DFT results

Within HSE06, GeMg2O4 (No. 70) is found to have a theoretical smallest direct gap of 5.054 eV. Experiment gives GeMg2O4 (spinel, Fd-3m) an optical gap of 5.1 eV (film, spectroscopic ellipsometry).

Within PET-OMAD-S (machine-learned potential), AsGaIn4Sb4 (No. 160) is found to have an elastic stiffness coefficient c44 of 19.22 GPa, a polycrystalline Poisson's ratio ν (Hill average) of 0.292, a Vickers hardness H_V from an empirical formula of 3.244 GPa, a speed of sound (longitudinal, polycrystalline) of 3.601 km/s, a shear sound speed (polycrystalline) of 1.951 km/s and an elastic Debye temperature θ_D of 204.0 K.

Ag4Hg2S5Se3Sn2 (No. 1) was studied in HSE06 (remark: doubtful: it includes the strain energy of another functional's geometry), where its formation energy referenced to the Pmn21 phases of Ag2HgSnSe4 and Ag2HgSnS4 equals 1.338 meV atom⁻¹.

A neutral vacant P site in AsP2Rb2 (No. 69) (30-atom supercell) was studied in HSE06, where its theoretical maximum bandgap in the neighbourhood of the Fermi energy equals 0.607 eV, its theoretical electronic gap between occupied and empty levels equals 0.607 eV, its net spin magnetic moment per cell equals 1 μB and its maximum local spin moment equals 0.163 μB.

Within rev-vdW-DF2, a 2D slab of Cl6Cu2Mo (No. 148) (1-layer) is found to have a net spin moment of 0.22 μB per atom.

Ge2HfO8Zr (No. 6) was studied in PBE0, where its theoretical maximum bandgap in the neighbourhood of the Fermi energy equals 4.599 eV and its theoretical electronic gap between occupied and empty levels equals 4.599 eV.

Ag3In5 (No. 25) was studied in r2SCAN, where its density of states within about 0.4 eV of the Fermi energy equals 0.363 states/eV per atom.

Within PBEsol, the (110) C5Ti6 surface (No. 12) (8.7-Å-thick slab) is found to have a theoretical energy gap of 0.00 eV.

Within r2SCAN, a (100) film of CaRuP (about 12 Å thick (on the ordered crystal's own axes)) is found to have a vacuum work function of 3.00 eV.

the (110) ordered AlP0.5Sb0.5 surface (No. 122) (4.1-Å-thick slab) was studied in r2SCAN+D3(BJ), where its theoretical smallest direct gap equals 2.218 eV.

A neutral Nb vacancy (site 1 of 2) in TaNbC2 (P-1) (32-atom cell, from the pure elements) was studied in r2SCAN, where its formation enthalpy equals 4.28 eV.

Within PBEsol, the (10-10) surface of Pb2CdSe3 (P-3m1) (10.9 Å film) is found to have an ionization energy of 4.90 eV.

The (100) surface of BiF3 (Pnma) (6.5 Å film) was studied in vdW-DF3-opt1 (remark: doubtful: it includes the strain energy of another functional's geometry), where its surface energy σ equals 0.70 J/m².

PtRhW (No. 107) was studied in PBEsol, where its volume per atom equals 14.7 Å³ per atom.

Within HSE06, a neutral Al vacancy (next to 8 Al, 2 Cu and 2 Ta) in TaCuAl6 (P4/mmm) (32-atom cell, from the pure elements) (remark: doubtful: it includes the strain energy of another functional's geometry) is found to have a formation enthalpy of 0.50 eV.

the (100) Co4Fe5Ge surface (No. 12) (17.2-Å-thick slab) was studied in r2SCAN, where its surface energy σ equals 3.08 J/m².